Simulation summary

| formula | space group | case | functional | remark | result |
|---|---|---|---|---|---|
| tetragonal Ce1 Ge1 Ni2 Si1 | I4mm, No. 107 | - | PET-OMat-S (machine-learned potential) | - | C$_{44}$ 51.38 GPa; Poisson's ratio (Voigt–Reuss–Hill average) 0.315; longitudinal wave velocity of the polycrystalline aggregate 5.045 km s⁻¹; v$_t$ (polycrystal) 2.620 km s⁻¹; Θ$_D$ (elastic) 345.9 K |
| Mg3Zn2O5 | C2/m | (100) surface, 8.6 Å film | GGA-PBE | doubtful: it includes the strain energy of another functional's geometry | surface energy γ 2.62 J m⁻² |
| hexagonal Rh-Al compound Rh$_3$Al | P6$_3$/mmc, No. 194 | (0001) slab, 4.3-Å-thick slab | DFT-LDA | doubtful: it includes the strain energy of another functional's geometry | surface energy γ 2.47 J m⁻² |
| triclinic Ga1 Ge1 O7 Sc1 Si1 | P1, No. 1 | - | r²SCAN | - | average distance from Ga to its 6 nearest neighbors 2.026 Å |
| monoclinic S1 Se7 Ta2 W2 | Pm, No. 6 | - | rev-vdW-DF2 | doubtful: it includes the strain energy of another functional's geometry | heat of formation -0.71 eV/atom |
| tetragonal As1 Ga5 P4 | I-4, No. 82 | point defect Sb$_{\mathrm{As}}$, 1 in every 4 substituted | SevenNet-0 (machine-learned potential) | - | energy of substitution 0.65 eV |
| SnGeSi2O8 | C2 | - | GGA-PBE | - | mean atomic volume 16.3 Å³/atom |
| rhombohedral YAlO$_3$ (yttrium aluminum oxide) | R-3c, No. 167 | - | HSE06@PBE | - | calculated minimum direct band gap 7.079 eV |